Computed values

## monoclinic FeMnO$_3$ (P2$_1$/m, monoclinic)
DFT-HSE06 results
magnetic moment per atom: 1.40 μB per atom